Computed values

an extra Ni atom in amorphous LaAlO3, charge +3, Fermi level at mid-gap, mean over cells' lowest sites | r2SCAN+rVV10 on r2SCAN geometries (remark: not checked against measurements; a learned potential made the glass) | incorporation energy with respect to bulk Ni: 2.57 eV | dissolution energy with respect to a free Ni atom: -2.28 eV
non-crystalline Ti$_{45}$Si$_{30}$N$_{25}$, quenched from the liquid, stationary atoms | PBEsol + Kubo-Greenwood (remark: the same calculation in r2SCAN missed its lab check on glasses; quenched so fast that a real film may be bonded otherwise; a learned potential made the glass) | electrical resistivity in the T → 0 limit: 211 μΩ-cm
orthorhombic (Pca2_1) Hf$_{0.5}$Zr$_{0.5}$O$_2$(001) ferroelectric capacitor with Mo(110) electrodes at zero bias, 8-cation-plane ordered-alloy film, bcc Mo electrodes strained to the film's in-plane lattice, abrupt monodomain model, P referenced to cubic fluorite, top electrode's interfacial plane replaced by W | r2SCAN+rVV10 (remark: not checked against measurements) | up-minus-down polarization difference in n-type SBH, averaged over both electrodes: 0.23 eV | energy difference between polarization states (up minus down): -0.23 J/m^2 | V$_{top}$ for equally stable P↑ and P↓ states (first order): 0.20 V
fluorinated wurtzite ZnO(10-10), with 11.9 F per nm², O atom (bonded to H and C; donating an H bond to O) of intact adsorbed acetic acid, coverage 0.75 per nm² | r2SCAN ΔSCF on r2SCAN+rVV10 geometries (remark: not checked against measurements; the surface is metastable, as it has a lower form) | O 1s binding energy shift relative to O bonded to H and C in gas-phase AcOH: -0.75 eV | O 1s initial-state CLS relative to the O bonded to H and C in the free AcOH molecule: 1.12 eV | ΔE$_{FS}$(O 1s) relative to O bonded to H and C in gas-phase AcOH: -1.87 eV
amorphous Ga-Zn oxide (Ga:Zn = 2:1), Zn atom (bonded to 4 O; to 5 O without the defect; 2.32 Å from the defect) at an O vacancy (charge +2; the missing O was bonded to 2 Ga and 1 Zn; nearest metals Ga at 1.8 Å, Zn at 2.3 Å, Ga at 2.4 Å, Ga at 3.1 Å and Ga at 3.1 Å) | HSE06 on r2SCAN geometries (remark: such values missed their lab check; a learned potential made the glass) | ⁶⁷Zn quadrupolar coupling constant C_Q: 19.1 MHz
AlF$_3$ adsorbed on Al-terminated D023-ZrAl$_3$(110) | r2SCAN+rVV10//rev-vdW-DF2 (remark: the same calculation in rev-vdW-DF2 missed its lab check) | E$_{ad}$ (negative = bound): -2.56 eV | formation energy referenced to solid Al and gas-phase HF and H$_2$: -6.35 eV
cubic GaAs (F-43m), silicon on the arsenic sublattice at the As core of an undissociated 60° perfect dislocation, Burgers vector 1/2⟨110⟩, line along ⟨110⟩, glide plane (111), core structure: glide set, with a 5/7 ring and a single period, one defect per 16.0 Å of line | HSE06 on r2SCAN geometries (remark: not checked against measurements; includes the potential of a charged line, which depends on the cell) | charge transition level ε(+1/-1) at the dislocation core, relative to the bulk VBM: 0.95 eV
Li-for-Ta substitution in amorphous Ta$_{75}$Si$_{25}$, averaged over the different sites | DFT (r2SCAN) (remark: not checked against measurements; a learned potential made the glass; sites were chosen for an easy hop of the host's atom) | solute–vacancy binding energy for an adjacent Ta vacancy (positive = attraction): 0.20 eV | activation barrier for a jump into an adjacent vacant Ta site: 0.16 eV | vacancy-hop activation energy relative to Ta self-diffusion (migration barrier difference minus binding energy): -0.55 eV
low-cristobalite SiO$_2$ (101) facet terminated by single silanols at 4.9/nm², Se atom (in C3H9ClSbSeSi; bonded to Si and Sb; accepting an H bond from O) of the adsorbed product of the step O-SbCl2* + Se(SiMe3)2 → O-SbCl(Se(SiMe3))* + SiMe3Cl (earlier: SbCl3 binds at O-H and loses Cl as HCl), areal coverage of 0.61 per square nanometer | r2SCAN ΔSCF on r2SCAN+rVV10 geometries (remark: its lab check passed, but had no case like this; its calibration, in a metal, may not carry over; the product may have lower forms; less sure, as electrons probably drifted into a level that the hole pulls down) | binding energy E$_b$ of the selenium 3d5/2 level with respect to the vacuum level of the surface without adsorbates (calibrated to one measured line): 59.90 eV
a free-standing (100) film of 6 cation layers cut from polar orthorhombic (Pca21) Hf0.5Zr0.5O2, polar axis c, Hf and Zr in alternate planes, 1×2 cell, bare, doped with 1 Be for Hf and 1 O vacancy per 51 Å² cell, dopants in the second cation layer at the face with the lower vacuum level before doping | r2SCAN+rVV10 (remark: not checked against measurements; the doped film is only metastable) | energy of solution per Be ion, wurtzite BeO taken up, monoclinic HfO$_2$ given off: 1.510 eV per Be | doping-induced change in the vacuum-level step (face with the higher undoped vacuum level minus face with the lower): -0.26 eV
HfSiO4 (I41/amd), Si on Hf's site next to Si on Hf's site, charge +1, spin 1/2, about C1 symmetry, nucleus: Si with 4 O at 1.59 to 1.68 Å, part of the defect, 3.97 Å from the atom with the most spin | hybrid DFT (HSE06) (remark: the isotropic part lacks core polarization) | isotropic ²⁹Si hyperfine parameter A$_{iso}$: 0.01 MHz | anisotropic HF interaction constant b for ²⁹Si (defined by A∥ = a + 2b): -0.21 MHz
bcc Mo Σ11 (113)[1-10] symmetric tilt grain boundary containing Zr, Mo substitutional site, 2.7 Å off the boundary plane, 1 solute/0.99 nm² | DFT (r2SCAN) (remark: this method missed its lab check) | ΔE$_{seg}$ (bulk Mo substitutional reference, negative = exothermic segregation): -0.39 eV
AlN, Ni$_\text{Al}$, charge +1, spin 1, about C3v symmetry, nucleus: Ni with 4 N at 1.89 to 1.93 Å, part of the defect and with the most spin | DD-PBE0 on HSE06 geometries (remark: transition-metal guests' couplings missed their lab check; may be spin-contaminated; the orbital term is left out, and may be large) | ⁶¹Ni anisotropic hyperfine interaction constant b (A$_∥$ = a + 2b): 27.6 MHz
gaseous NiCl2(tmeda)⁺, quartet, cation of: dichloro(tetramethylethylenediamine)nickel | ωB97X-D3(BJ) (remark: a ground state's spin is unsure) | Ni–Cl distance (center to ligand): 2.092 angstrom | Ni–N distance (center to ligand): 2.041 angstrom | Cl–Ni–Cl interatomic angle: 117 ° | θ_Cl-Ni-N: 112 ° | N–Ni–N interatomic angle: 89 °
(2×1)-reconstructed Si(100) surface with each dimer atom capped by a single H, band of the bend of SiH bonded to three Si (4 modes per cell) at the reacting site after the step Si-H* + CoCp2 → Si-C5H5* + CoH(C5H5), in-plane cell area of 1.2 nm² | rev-vdW-DF2 (remark: the product may have lower forms) | harmonic band position averaged over modes with intensities as weights: 600 cm-1
amorphous Si$_2$N$_2$O terminated with 1.7 NH$_2$, 3.4 OH and 3.4 NH groups per nm², etch step (*N)(*O)2Si(OH) + H2O(g) + H2O(g) → (*O)2Si(OH)2 + *NH + H2O(g) (H2O breaking the Si-N back bond, with a second H2O as the proton's relay), Si site, reactant r(Si-O) = 1.62, 1.63, 1.63 Å and r(Si-N) = 1.71 Å, rupture of the 1.71 Å bond, A$_{cell}$ = 1.18 nm² | r2SCAN+rVV10 (remark: not checked against measurements; one patch of a glass that a learned potential made; one site of one small amorphous model; the surface is metastable, as it has a lower form) | total adsorption energy of the two co-adsorbed reactants (negative for exothermic adsorption): -1.61 eV | reaction energy from separated reactants to separated products at the most favorable site found: -0.48 eV
CH$_2$CHCH$_2$-precovered Ru(0001) (2.9 CH$_2$CHCH$_2$ per nm²) with adsorbed N$_2$H$_4$, in-plane cell area 1.02 nm² | rev-vdW-DF2 (remark: this method missed its lab check on clean surfaces) | E$_{ad}$ (negative = bound): -1.14 eV | adsorption energy difference from the bare surface (positive if weaker): 0.60 eV
a-InGaZnO$_4$ cooled at a rate of 3 × 10¹² K/s, O atom (bonded to 1 In, 1 Ga and 2 Zn at 1.85 to 2.17 Å), defect-free quenched configuration #6 | HSE06 on r2SCAN geometries (remark: such values missed their lab check; a learned potential made the glass) | ¹⁷O QCC (C_Q): 4.59 MHz
solid Os(C5H4Br)(C5H5) (C5H4Br has SMILES Brc1ccc[cH-]1), molecular crystal, space group P21/m, 2 formula units per primitive cell, hypothetical packing copied from the Ru analogue | PBE0-D4//rev-vdW-DF2 (remark: the same calculation in rev-vdW-DF2 missed its lab check on differences between like compounds; melting and decomposition are ignored; this method overstates metal-organics' vapor pressures, on average over tenfold) | decadic logarithm of the saturation pressure p$_{sat}$ in Pa at 25 °C: 0.0 | decadic logarithm of the saturation pressure p$_{sat}$ in Pa at 50 °C: 1.2 | decadic logarithm of the saturation pressure p$_{sat}$ in Pa at 100 °C: 3.2 | decadic logarithm of the saturation pressure p$_{sat}$ in Pa at 150 °C: 4.6 | temperature at which the vapour pressure of the solid reaches 1 Torr: 344 K
freestanding MgO thin film with (100) surfaces and 7 cation layers derived from the Fm-3m rocksalt structure, 3×3 cell, bare, 1 Zn_Mg per 79 Å² cell, dopants in the outermost cation layer | r2SCAN+rVV10 (remark: not checked against measurements) | solution energy (taking up wurtzite ZnO and giving off rock-salt MgO): -0.025 eV per Zn | doping-induced shift of the dopant-side vacuum level relative to the far-side vacuum level: 0.07 eV
an O vacancy near the interface of amorphous Al2O3 on amorphous SiO2, 5.2 Å into the amorphous Al2O3 from interface 1 | HISS (remark: one site in one model; a nearby site is lower; a lower state of another sort isn't counted; includes a wider rearrangement of the stack; a lower structure may be missing; the same calculation in HSE06 missed its lab check) | defect level (+2/0) above E$_V$ of a-Al$_2$O$_3$: 4.97 eV
amorphous 5:1:6 indium-gallium-zinc oxide, O atom (neighbours Zn at 1.96 Å (which has 4 O), Zn at 1.96 Å (4 O), Zn at 1.98 Å (3 O), In at 2.16 Å (6 O); 3.08 Å from the defect) at an O vacancy with one H 4.0 Å away (charge 0; as H on metal; the missing O was bonded to 4 Zn; the metals nearest to the vacant site are Zn at 1.7 Å, Zn at 1.9 Å, Zn at 2.0 Å, In at 2.5 Å and Zn at 3.2 Å) | DFT (r2SCAN) (remark: a learned potential made the glass; it may ionize in a larger cell; this form is never the stable one in HSE06) | s-orbital spin population in the atom's PAW sphere: 0.004 electrons | atomic p spin population (PAW sphere): 0.037 electrons
SiHI$_2$* dissociation into SiI$_2$* and H* on Si-terminated Mo$_3$Si(110) with 14.8 preadsorbed N atoms per nm², in-plane cell area 1.35 nm² | harmonic transition-state theory on r2SCAN+rVV10//rev-vdW-DF2 (remark: the same calculation in rev-vdW-DF2 missed its lab check on clean surfaces' barriers; the surface itself rearranges; the layer rearranges into a lower form than its reference; the layer has a lower arrangement that the search missed; counts from the reactant's rearranged layer; the top may be too high, as its layer is in a higher form than the reactant's; may include a further rebuilding of the surface; the products may have a lower form, or attract) | 300 °C reverse rate constant per site at unit coverages, log10(k/s⁻¹): 13.1
monoclinic ZrO$_2$, Fe$_\text{Zr}$, q = -1, 5 unpaired e⁻, directional avg., excl. free-carrier scattering | r2SCAN + T-matrix and Boltzmann transport (remark: this method missed its lab check on dopants that give free carriers; the defect's scattering is probably a little low; leaves out scattering by the defect's spin or reorientation; the host's anharmonic force constants fit less well than usual) | critical defect concentration for a 10% drop in κ$_L$ at 300 K: 6.1e+19 cm⁻³
reactant complex of the gas-phase abstraction Rh(EtCp)(CO)2 + OH → Rh(cyclo[C(CHCH3)CHCHCHCH])(CO)2 + H2O, spin multiplicity 2 | ωB97X-D3(BJ) | scissile C–H bond distance: 1.10 angstrom | Mayer bond order of the C–H bond broken in the reaction: 0.92 | r(O–H) for the bond made in the reaction: 2.44 angstrom | O-H MBO (bond formed on reaction): 0.00
single Sc_Al defect 5.7 Å beneath the Al-terminated NiAl(100) surface | RPBE on rescaled rev-vdW-DF2 geometries (remark: the same calculation in rev-vdW-DF2 missed its lab check on pure metals; the clean slab may be magnetic) | E$_f$(Sc_Al) with respect to solid Sc and Al: 0.60 eV
hydrogenated amorphous silicon-carbon alloy (a-SiC:H) with 42 at.% H (model composition Si$_{40}$C$_{44}$H$_{60}$), reaction Si-C + CH3OH → Si-OCH3 + H-C of one molecule with one Si-C bond, at one 1.91 Å bond picked for a low transition state, with the attacked Si bonded to 1 H and 3 C, and the leaving C to 1 H and 3 Si at angles of 101°, 103° and 131° to the bond, with the molecule beside it, before it reacts | r2SCAN+rVV10 (remark: the glass is a bond-switching model) | QTAIM charge of the attacked Si center: 2.72 e | atoms-in-molecules (AIM) net charge of the leaving carbon: -2.04 e | Bader effective charge of the O atom originating from the molecule: -1.20 e | net Bader charge on the transferring H: 0.60 e
β-Ga$_2$O$_3$ (C2/m), Rh$_\text{Ga}$, charge +2, spin 1, on the Ga site with 6 O at a mean 2.00 Å, about Cs symmetry, nucleus: O with 3 Ga at 1.92 to 2.10 Å and 1 Rh at 2.01 Å, 2.01 Å from the atom with the most spin, mean of 2 alike | PBEsol on HSE06 geometries | ¹⁷O isotropic hyperfine coupling constant: 0.19 MHz | axial component of the ¹⁷O hyperfine tensor, (A∥ − A$_{iso}$)/2: -2.70 MHz | electric quadrupole interaction constant eQV_zz/h of O-17: -3.44 MHz | net spin within the atom's Voronoi cell: 0.024 electrons
amorphous Ga-Zn oxide (Ga:Zn = 5:1), Ga atom (with a share of the trapped electrons; neighbours O at 1.84, 1.89 and 1.92 Å; nearest metal Ga at 2.38 Å; 2.28 Å from the defect) at interstitial H (charge -1; as a hydroxyl; nearest metals Ga at 2.3 Å, Ga at 2.4 Å, Ga at 2.6 Å, Ga at 2.7 Å and Zn at 3.1 Å) | HSE06 ΔSCF on r2SCAN geometries (remark: not checked against measurements; a learned potential made the glass; metals trap two of the electrons; without the cell's charged background, about 0.2 eV higher per unit of positive charge) | Ga 2p BE shift vs. mean Ga BE of the defect-free film: -0.70 eV
HfI$_4$ on the Hf/N-terminated (100) surface of HfN | r2SCAN+rVV10//rev-vdW-DF2 (remark: the same calculation in rev-vdW-DF2 missed its lab check on binding energies) | harmonic-oscillator adsorption free energy at 10 Pa, 200 °C: -4.02 eV | harmonic-oscillator adsorption free energy at 10 Pa, 300 °C: -3.72 eV | harmonic-oscillator adsorption free energy at 10 Pa, 400 °C: -3.43 eV
amorphous indium-gallium oxide (1:1 In:Ga), Ga atom (bonded to 4 O; 2.55 Å from the defect) at interstitial H (charge -1; as a hydroxyl; nearest metals Ga at 2.3 Å, Ga at 2.6 Å, In at 2.6 Å, In at 2.9 Å and Ga at 3.1 Å) | LAK on r2SCAN geometries (remark: such values missed their lab check; a learned potential made the glass; metals trap two of the electrons, and in HSE06 such forms are almost never as stable as charge +1; includes a lasting rearrangement of the glass) | ⁷¹Ga QCC (C_Q): 14.1 MHz
amorphous indium-zinc oxide (5:1 In:Zn), O atom (bonded to 2 In and 2 Zn; 3.35 Å from the defect) at an O vacancy (charge +2; the missing O was bonded to 2 In and 2 Zn; nearest metals Zn at 2.3 Å, In at 2.4 Å, In at 2.4 Å, Zn at 2.7 Å and In at 3.8 Å) | DFT (r2SCAN) (remark: such values missed their lab check; a learned potential made the glass) | ¹⁷O QCC (C_Q): -2.18 MHz | η$_Q$: 0.33